First-principles data

At the r2SCAN level, La2Rh2Sn (C2/c) shows a ratio of the second-greatest to the greatest of the three principal plasma energies of 0.85, a share of sunlight that a flat surface absorbs of 46 %, a transmittance of daylight through a film 10 nm thick of 24 %, a plasmonic quality −ε1/ε2 at 800 nm of 0.00, a reflectance at 800 nm of 55 % and a contrast of the reflectance between polarisations at 800 nm of 9 points.
At the HSE06, with r2SCAN's spin-orbit correction level, Bi4Se3S3 (Pmc21) shows a calculated band gap in the photodiode of 1.15 eV.